DFT results

Within optB88-vdW, Li4In3GaSe8 in R3m (remark: doubtful: it includes the strain energy of another functional's geometry) is found to have an E_f of -0.83 eV/atom. Within PBE, InGaNAs in P3m1 is found to have an E_f of -0.07 eV/atom. Within LDA, MoAl5 in P6322 (remark: doubtful: it includes the strain energy of another functional's geometry) is found to have an E_f of -0.24 eV/atom. Within r2SCAN, YRu2Si2 in I4/mmm is found to have an E_f of -0.98 eV/atom. SnSi3O8 in C2/m was studied in SevenNet-0 (machine-learned potential), where its E_f equals -2.31 eV/atom. Sn7GeSi4C4 in Cm was studied in LAK (remark: doubtful: it includes the strain energy of another functional's geometry), where its E_f equals 0.39 eV/atom. Within rev-vdW-DF2, a nanosheet of rhombohedral antimony selenide in R-3m (1 layer thick) (remark: doubtful: it includes the strain energy of another functional's geometry) is found to have an E_f of -0.21 eV/atom. Fe2P-type dinickel phosphide was studied in PBEsol, where its E_f equals -0.55 eV/atom. When it is measured, the formation enthalpy is -44 kcal/mol (298 K).